Calculated properties

With r2SCAN+D3(BJ), we obtain for monoclinic C3N2H4I [#12] a mean electron effective mass of 1.85 m_e.
Calculations on AgAu3Hg4Se4 [P-1] with GGA-PBEsol (remark: doubtful: the gap is so narrow that the bands may be inverted) yield a mean electron effective mass of 0.16 m_e.
Calculations on a 2D slab of monoclinic CaOBr [#12] (3L) with rVV10 (remark: doubtful) yield a mean electron effective mass of 0.90 m_e.
Calculations on tetragonal hafnium germanate [#141] with r²SCAN yield a mean electron effective mass of 0.47 m_e.
Calculations on a sheet of BiSbSeTe2 [R3m] (2 layers) with rev-vdW-DF2 yield a mean electron effective mass of 0.09 m_e.
Calculations on monoclinic Cd2Zn4SSe5 [#8] with r²SCAN yield a mean electron effective mass of 0.12 m_e.
With GGA-PBEsol, we obtain for Y3BiO4Se2 [Amm2] (remark: doubtful) a mean electron effective mass of 0.93 m_e.
With LDA, we obtain for monoclinic Pb6Se2SBr6 [#12] a mean electron effective mass of 0.26 m_e.
Calculations on orthorhombic Ag2Al6As3PTe4 [#42] with HISS yield a mean electron effective mass of 0.38 m_e.
Calculations on monoclinic MgSbSe2I [#12] with r²SCAN yield a mean electron effective mass of 0.34 m_e.
Calculations on NaScAs2O7 [C2] with HSE06 yield a mean electron effective mass of 0.52 m_e.
Calculations on Pb10Mg2Te3Se6S3 [I4/mmm] with r²SCAN yield a mean electron effective mass of 0.15 m_e.